Calculated properties

Task: estimate the DFT-PBE result for Al3GaN4 in No. 215.
Answer: average high-frequency dielectric constant 4.858, long-wavelength refractive index n∞ averaged over polarisation directions 2.204 and ne − no 0.000

Q: What does DFT-PBEsol give for MgZn2O3 in P3m1 (remark: doubtful)?
A: The average high-frequency dielectric constant is 4.325 and the long-wavelength refractive index n∞ averaged over polarisation directions is 2.080.